DFT results

When a neutral Y vacancy (site 2 of 3) in Y5Rh2Sn in Fmmm (32 atoms per supercell) is calculated with hybrid DFT (HSE06), the density of electronic states g(E) within roughly 0.4 eV on either side of the Fermi level is 0.708 states/eV per atom.

When a S substitutional on O (next to 2 Ir and 1 Ni) in IrNiO4 in I41md (1-in-16 replacement) is calculated with hybrid DFT (HSE06), the density of electronic states g(E) within roughly 0.4 eV on either side of the Fermi level is 0.146 states/eV per atom, the spin polarization near the Fermi level is 48.72 %, the net spin magnetic moment per cell is 4.001 Bohr magnetons and the largest local magnetic moment (spin contribution) is 1.662 Bohr magnetons.

When the (001) surface of Mn4CuS8 in F-43m (9.2 Å film) is calculated with DFT (r2SCAN) (remark: not the ground state), the surface formation energy is 0.37 J/m^2.

When Sn substituting for Ge (next to 1 Ge, 3 Pd and 5 Zr) in Zr2PdGe2 in C2/m (1 in 12) is calculated with r2SCAN+D3(BJ)-ATM, the density of electronic states g(E) within roughly 0.4 eV on either side of the Fermi level is 0.473 states/eV per atom.

When a Fe substitutional on Ni (site 2 of 3) in CaHf2Ni9 in C2/m (1-in-27 replacement) is calculated with r2SCAN+rVV10, the density of electronic states g(E) within roughly 0.4 eV on either side of the Fermi level is 0.799 states/eV per atom, the spin polarization near the Fermi level is -27.07 %, the net spin magnetic moment per cell is 6.948 Bohr magnetons and the largest local magnetic moment (spin contribution) is 3.197 Bohr magnetons.

When a neutral interstitial B atom in Fe3GaGe2 in P6/mmm (36 atoms per supercell) is calculated with DFT (PBEsol), the density of electronic states g(E) within roughly 0.4 eV on either side of the Fermi level is 0.681 states/eV per atom, the spin polarization near the Fermi level is -51.45 % and the largest local magnetic moment (spin contribution) is 1.588 Bohr magnetons.

When a Nb substitutional on Zr in Hf2ZrC2 in R-3m (1-in-7 replacement) is calculated with OFR2, the density of electronic states g(E) within roughly 0.4 eV on either side of the Fermi level is 0.486 states/eV per atom.

When a (11-20) slab of BaIr in R-3m (film thickness 6.5 Å) is calculated with DFT (PBEsol), the theoretical E_gap is 0.00 eV.

When a neutral N vacancy in Ti2PdN in P63/mmc (32-atom cell, from the pure elements) is calculated with DFT (r2SCAN), the E_form is 4.29 eV.

When a (11-20) slab of HfTa2MoC3 in R3m (film thickness 7.8 Å) is calculated with r2SCAN+SOC, the work function Φ is 3.87 eV.

We ran r2SCAN+SOC on an As substitutional on Ge (next to 1 C) in ordered Ge2.5Si4.5C in Pmm2 (1-in-20 replacement) and found that its density of electronic states g(E) within roughly 0.4 eV on either side of the Fermi level is 0.090 states/eV per atom.

We ran hybrid DFT (HSE06) on a neutral B vacancy in Ba2SrB2O6 in C2/m (33-atom cell) (remark: doubtful) and found that its theoretical largest gap near E_F is 2.324 eV.

We ran DFT (PBEsol) on a neutral Ir vacancy in BaIrRhP2 in I-4m2 (25-atom supercell, elemental reference states) and found that its E_form is 1.70 eV.

We ran hybrid DFT (HSE06) on a (10-10) film of Ca3RhIn3Ge2 (≈13-Å-thick layer, indices in the ordered crystal's lattice basis) and found that its density of electronic states g(E) within roughly 0.2 eV on either side of the Fermi level is 0.520 states/eV per atom.

When V2Mo2S4TeSe3 in Pm is calculated with rev-vdW-DF2, the formation enthalpy is -0.80 eV atom⁻¹.

We ran PET-OMAD-S (machine-learned potential) on Ta5Mo2 in R-3m and found that its formation enthalpy is -0.12 eV atom⁻¹.